DFT results

Formula	Symmetry	Method	Computed band gap [eV]
Ba2Mn3CuSb3Te	P4/nmm	hybrid DFT (HSE06)	0.82